Computed values

YMnGa2 in Cmcm by r2SCAN → electrons per atom (filled shells, Y 4d) 2.2, band centre from the Fermi level (filled shells, Y 4d) -2.29 eV, electrons per atom (filled shells, Mn 3d) 5.5, band centre from the Fermi level (filled shells, Mn 3d) -3.10 eV, electrons per atom (filled shells, Ga 4s) 1.1, band centre from the Fermi level (filled shells, Ga 4s) -6.70 eV
Na2Ni(SeO4)2·2H2O in P-1 by r²SCAN+U → electrons per atom (filled shells, O 2p) 5.0, band centre from the valence band top (filled shells, O 2p) -2.62 eV
Zr2BiP in P63/mmc, hexagonal by r2SCAN → electrons per atom (filled shells, P 3p) 3.7, band centre from the Fermi level (filled shells, P 3p) -4.05 eV
RbAg2ZnF5 in Immm, orthorhombic by r2SCAN → electrons per atom (filled shells, Rb 4p) 6.0, band centre from the valence band top (filled shells, Rb 4p) -9.00 eV, electrons per atom (filled shells, Ag 4d) 10, band centre from the valence band top (filled shells, Ag 4d) -0.87 eV, electrons per atom (filled shells, Zn 3d) 10, band centre from the valence band top (filled shells, Zn 3d) -4.06 eV
Ca3Pt2Au in P4/mmm, tetragonal by r2SCAN → electrons per atom (filled shells, Pt 5d) 9.5, band centre from the Fermi level (filled shells, Pt 5d) -2.79 eV, electrons per atom (filled shells, Au 5d) 9.9, band centre from the Fermi level (filled shells, Au 5d) -4.77 eV
Y3Zn2Ga9 in Immm, orthorhombic by r2SCAN → electrons per atom (filled shells, Y 4d) 2.3, band centre from the Fermi level (filled shells, Y 4d) -2.59 eV, electrons per atom (filled shells, Zn 3d) 9.9, band centre from the Fermi level (filled shells, Zn 3d) -7.99 eV, electrons per atom (filled shells, Ga 4s) 1.1, band centre from the Fermi level (filled shells, Ga 4s) -7.04 eV
Ti2AuZn6 in Cmmm, orthorhombic by r2SCAN → electrons per atom (filled shells, Ti 3d) 3.2, band centre from the Fermi level (filled shells, Ti 3d) -1.21 eV, electrons per atom (filled shells, Au 5d) 9.7, band centre from the Fermi level (filled shells, Au 5d) -5.38 eV, electrons per atom (filled shells, Zn 3d) 10, band centre from the Fermi level (filled shells, Zn 3d) -7.55 eV
Mg6Ni5Cu in Cmmm, orthorhombic by r2SCAN → electrons per atom (filled shells, Ni 3d) 9.1, band centre from the Fermi level (filled shells, Ni 3d) -1.69 eV, electrons per atom (filled shells, Cu 3d) 9.9, band centre from the Fermi level (filled shells, Cu 3d) -3.33 eV
FrAgPaS3 in Cmcm by r²SCAN+rVV10 → electrons per atom (filled shells, Ag 4d) 9.7, band centre from the valence band top (filled shells, Ag 4d) -5.05 eV, electrons per atom (filled shells, Pa 6d) 2.4, electrons per atom (filled shells, Pa 5f) 1.9, band centre from the valence band top (filled shells, Pa 5f) -1.18 eV, electrons per atom (filled shells, S 3p) 4.7
Cr2FeAl in F-43m by r2SCAN → electrons per atom (filled shells, Cr 3d) 5.1, band centre from the valence band top (filled shells, Cr 3d) -2.39 eV, electrons per atom (filled shells, Fe 3d) 6.9, band centre from the valence band top (filled shells, Fe 3d) -2.18 eV, electrons per atom (filled shells, Al 3p) 2.6, band centre from the valence band top (filled shells, Al 3p) -3.40 eV
C17H15ClN2O5 in P-1, triclinic by r²SCAN+rVV10 → electrons per atom (filled shells, C 2p) 2.7, band centre from the valence band top (filled shells, C 2p) -5.36 eV, electrons per atom (filled shells, H 1s) 0.7, band centre from the valence band top (filled shells, H 1s) -5.71 eV, electrons per atom (filled shells, O 2p) 4.3, band centre from the valence band top (filled shells, O 2p) -4.73 eV
Sc2Pt2Au in P4/mbm, tetragonal by r2SCAN → electrons per atom (filled shells, Sc 3d) 1.8, band centre from the Fermi level (filled shells, Sc 3d) -3.00 eV, electrons per atom (filled shells, Pt 5d) 9.1, band centre from the Fermi level (filled shells, Pt 5d) -3.69 eV, electrons per atom (filled shells, Au 5d) 9.7, band centre from the Fermi level (filled shells, Au 5d) -4.53 eV
C8H10N4O4S in P-1, triclinic by r²SCAN+rVV10 → electrons per atom (filled shells, N 2p) 3.3, band centre from the valence band top (filled shells, N 2p) -6.50 eV, electrons per atom (filled shells, S 3p) 4.4, band centre from the valence band top (filled shells, S 3p) -1.18 eV
EuCu6P2 in P4/mmm, tetragonal by r2SCAN → electrons per atom (filled shells, Eu 5d) 1.8, electrons per atom (filled shells, Eu 4f) 6.8, band centre from the Fermi level (filled shells, Eu 4f) -0.54 eV, electrons per atom (filled shells, Cu 3d) 9.7, band centre from the Fermi level (filled shells, Cu 3d) -3.21 eV, electrons per atom (filled shells, P 3p) 4.0
Sc6As3P2S in C2/m, monoclinic by r2SCAN → electrons per atom (filled shells, Sc 3d) 1.8, band centre from the Fermi level (filled shells, Sc 3d) -3.11 eV, electrons per atom (filled shells, As 4s) 1.6, band centre from the Fermi level (filled shells, As 4s) -11.15 eV, electrons per atom (filled shells, As 4p) 4.1, band centre from the Fermi level (filled shells, As 4p) -3.01 eV
Ca2Pd in I4/mcm by r2SCAN → electrons per atom (filled shells, Pd 4d) 9.7, band centre from the Fermi level (filled shells, Pd 4d) -3.03 eV
BiCdI in P21/m, monoclinic by r²SCAN+rVV10 → electrons per atom (filled shells, Bi 6s) 1.9, band centre from the valence band top (filled shells, Bi 6s) -10.29 eV, electrons per atom (filled shells, Bi 6p) 3.4, band centre from the valence band top (filled shells, Bi 6p) -1.83 eV, electrons per atom (filled shells, Cd 4d) 10, band centre from the valence band top (filled shells, Cd 4d) -8.88 eV
La3Zn2Al7 in R-3m, rhombohedral by r2SCAN → electrons per atom (filled shells, Al 3p) 2.3, band centre from the Fermi level (filled shells, Al 3p) -3.21 eV
Sr3Ni2Zn2As4 in P-3m1, trigonal by r2SCAN → electrons per atom (filled shells, Ni 3d) 9.0, band centre from the Fermi level (filled shells, Ni 3d) -1.30 eV, electrons per atom (filled shells, Zn 3d) 10, band centre from the Fermi level (filled shells, Zn 3d) -7.20 eV, electrons per atom (filled shells, As 4s) 1.7, band centre from the Fermi level (filled shells, As 4s) -10.90 eV
Mo6AlSn in Pm-3, cubic by r2SCAN → electrons per atom (filled shells, Sn 5p) 2.8, band centre from the Fermi level (filled shells, Sn 5p) -4.15 eV
Hf2AlN in R-3m, rhombohedral by r2SCAN → electrons per atom (filled shells, Hf 5d) 2.8, band centre from the Fermi level (filled shells, Hf 5d) -3.23 eV, electrons per atom (filled shells, Al 3p) 2.2, band centre from the Fermi level (filled shells, Al 3p) -3.13 eV, electrons per atom (filled shells, N 2p) 4.0, band centre from the Fermi level (filled shells, N 2p) -5.96 eV
Ba2In2O5 in C2/c by r2SCAN → electrons per atom (filled shells, Ba 5p) 5.9, band centre from the valence band top (filled shells, Ba 5p) -10.78 eV, electrons per atom (filled shells, In 5s) 0.6, band centre from the valence band top (filled shells, In 5s) -5.00 eV, electrons per atom (filled shells, In 5p) 0.8, band centre from the valence band top (filled shells, In 5p) -2.86 eV
Ce4Mo4Al7C3 in P-1 by r2SCAN → electrons per atom (filled shells, Al 3p) 2.1, band centre from the Fermi level (filled shells, Al 3p) -2.78 eV, electrons per atom (filled shells, C 2p) 3.0, band centre from the Fermi level (filled shells, C 2p) -4.27 eV
barium in Fddd, orthorhombic by r2SCAN → electrons per atom (filled shells, Ba 5p) 6.0, band centre from the Fermi level (filled shells, Ba 5p) -14.75 eV